DFT results

Calculations on MnCs3O4 [P2_1/m, no. 11] with r²SCAN+U yield a formation energy of -1.77 eV/atom.